{"compound": "ordered InSb₀.₇₅As₀.₂₅", "space_group": "P-43m, cubic", "system": "neutral point defect As_{Sb}, 32-atom simulation cell, with respect to the elemental phases", "method": "PBE", "E_form [eV]": -0.18}
{"compound": "MoSTe", "space_group": "P-3m1, trigonal", "system": "neutral point defect V_{Mo} (next to 6 S), 36-atom simulation cell, with respect to the elemental phases", "method": "PET-OMat-S+D3(BJ) (machine-learned potential)", "E_form [eV]": 5.54}
{"compound": "GaAlO3", "space_group": "R-3", "system": "neutral Al interstitial, 40-atom cell, from the pure elements", "method": "revPBE+D3(BJ)", "remark": "doubtful: it includes the strain energy of another functional's geometry", "E_form [eV]": 5.19}
{"compound": "SnSi3Ge4", "space_group": "P3m1", "system": "neutral Ge vacancy (site 4 of 4), 32-atom cell, from the pure elements", "method": "LAK", "remark": "doubtful: it includes the strain energy of another functional's geometry", "E_form [eV]": 3.78}
{"compound": "MgCu4Sn", "space_group": "F-43m", "system": "neutral Cu vacancy, 24-atom cell, from the pure elements", "method": "PET-OMat-S (machine-learned potential)", "E_form [eV]": 0.94}
{"compound": "SnGeSb₄Te₈", "space_group": "C2/m, monoclinic", "system": "neutral point defect Te_{Sb} (site 2 of 2), 42-atom simulation cell, with respect to the elemental phases", "method": "LDA", "remark": "doubtful: it includes the strain energy of another functional's geometry", "E_form [eV]": 0.78}
{"compound": "Ga₄In₂AsSb₅", "space_group": "Pm, monoclinic", "system": "neutral point defect V_{Ga} (site 2 of 4), 24-atom simulation cell, with respect to the elemental phases", "method": "PBEsol", "E_form [eV]": 2.13}
{"compound": "Ru₂SrBaO₆", "space_group": "Amm2, orthorhombic", "system": "neutral point defect Ruᵢ, 30-atom simulation cell, with respect to the elemental phases", "method": "LDA", "remark": "doubtful: it includes the strain energy of another functional's geometry", "E_form [eV]": 2.56}
{"compound": "Ti5Ge3", "space_group": "P63/mcm", "system": "neutral Ge interstitial, 32-atom cell, Ge-rich", "method": "MACE-MPA-0 (machine-learned potential)", "E_form [eV]": -0.51}
{"compound": "rock-salt PbSe", "system": "neutral point defect V_{Pb}, Se-rich limit, 32-atom supercell", "method": "r2SCAN", "remark": "doubtful: it includes the strain energy of another functional's geometry", "E_form [eV]": 1.27}
{"compound": "beta-Ge₃N₄", "space_group": "P6₃/m, hexagonal", "system": "neutral point defect V_{N} (site 2 of 2), Ge-rich limit, 28-atom supercell", "method": "PBE+D3", "remark": "doubtful: it includes the strain energy of another functional's geometry", "E_form [eV]": 2.24}
{"compound": "Pd₂BaAs₂", "space_group": "P2/m, monoclinic", "system": "neutral point defect V_{Ba}, 30-atom simulation cell, with respect to the elemental phases", "method": "PBE", "remark": "doubtful: it includes the strain energy of another functional's geometry", "E_form [eV]": 3.39}
{"compound": "WSe₂", "system": "neutral point defect W_{Se} in a sheet, Se-rich limit, 36-atom supercell", "method": "PET-OMat-S (machine-learned potential)", "E_form [eV]": 7.23}
{"compound": "Zn₃BeS₃Se", "space_group": "P3m1, trigonal", "system": "neutral point defect Se_{S} (site 2 of 3), 32-atom simulation cell, with respect to the elemental phases", "method": "PBEsol", "E_form [eV]": 0.46}
{"compound": "beta-SnTe", "system": "neutral point defect V_{Sn}, Te-rich limit, 32-atom supercell", "method": "PET-OMat-S (machine-learned potential)", "E_form [eV]": 0.02}
{"compound": "InYSc₂O₆", "space_group": "R3, rhombohedral", "system": "neutral point defect Inᵢ, 40-atom simulation cell, with respect to the elemental phases", "method": "LDA", "remark": "doubtful: it includes the strain energy of another functional's geometry", "E_form [eV]": 5.44}
{"compound": "PbSiC₂", "space_group": "P3m1, trigonal", "system": "neutral point defect V_{Si} (site 1 of 2), 32-atom simulation cell, with respect to the elemental phases", "method": "MACE-MPA-0 (machine-learned potential)", "E_form [eV]": 5.43}
{"compound": "CdAs₂", "space_group": "I4₁22, tetragonal", "system": "neutral point defect V_{Cd}, Cd-rich limit, 24-atom supercell", "method": "PBE", "remark": "doubtful: it includes the strain energy of another functional's geometry", "E_form [eV]": 1.77}
{"compound": "NiAs-type NiTe", "system": "neutral point defect Te_{Ni}, 32-atom supercell at +0.5% equibiaxial strain parallel to (0001), Te-rich growth conditions", "method": "PBEsol", "E_form [eV]": 2.67}
{"compound": "ordered Mo₀.₅W₀.₅Se₂", "space_group": "P-6m2, hexagonal", "system": "neutral point defect V_{W}, 24-atom simulation cell, with respect to the elemental phases", "method": "rev-vdW-DF2", "E_form [eV]": 4.60}
{"compound": "HfO2", "space_group": "P42/nmc", "system": "neutral O vacancy, 48-atom cell, O-rich", "method": "PBEsol", "remark": "doubtful", "E_form [eV]": 6.09}
{"compound": "face-centered cubic Ru", "system": "neutral point defect Hᵢ, 27-atom simulation cell, with respect to the elemental phases", "method": "SCAN", "remark": "doubtful: it includes the strain energy of another functional's geometry", "E_form [eV]": 0.06}
{"compound": "ZnHgSSe", "space_group": "R3m, rhombohedral", "system": "neutral point defect Se_{S}, 28-atom simulation cell, with respect to the elemental phases", "method": "LDA", "remark": "doubtful: it includes the strain energy of another functional's geometry", "E_form [eV]": 0.16}
{"compound": "WNbTe₄", "space_group": "P-6m2, hexagonal", "system": "neutral point defect Nb_{Te} (next to 3 Nb), 24-atom simulation cell, with respect to the elemental phases", "method": "rev-vdW-DF2", "E_form [eV]": 2.66}